Calculated properties

Calculations on TbIrIn (space group P-62m, #189) with DFT (r2SCAN) yield a number of electrons in occupied 5d states per Tb atom of 2.1, a Tb 5d-band center vs. EF (occupied states) of -2.64 eV, a number of electrons in occupied 5d states per Ir atom of 8.2, an Ir 5d-band center vs. EF (occupied states) of -2.34 eV, a number of electrons in occupied 5s states per In atom of 1.1 and an In 5s-band center vs. EF (occupied states) of -6.11 eV. With r2SCAN+rVV10, we obtain for hexagonal K3Sb a number of electrons in occupied 3p states per K atom of 6.0, a centre of gravity of the occupied K 3p states with respect to the top of the valence band of -14.71 eV, a number of electrons in occupied 5s states per Sb atom of 1.8, a centre of gravity of the occupied Sb 5s states with respect to the top of the valence band of -7.21 eV, a number of electrons in occupied 5p states per Sb atom of 4.8 and a centre of gravity of the occupied Sb 5p states with respect to the top of the valence band of -0.31 eV.